Simulation summary

Al$_3$PAs$_2$ (I$\bar{4}$m2)
functional: SG4
hole mass (harmonic mean over directions): 0.267 m_e
shear modulus (Hill average): 40.13 GPa
Young's modulus (Hill average): 102.9 GPa
elastic constant C11: 141.0 GPa
elastic constant C12: 35.14 GPa